Calculated properties

An atomically thin sheet of Ge1 S1 Se1 (P3m1, trigonal) (3 ML) was studied in HSE06+D3(BJ) (remark: doubtful: the step to a band edge, which was taken from another method's bands, may not hold here), where its calculated lowest direct band-gap energy E$_{dir}$ equals 1.040 eV.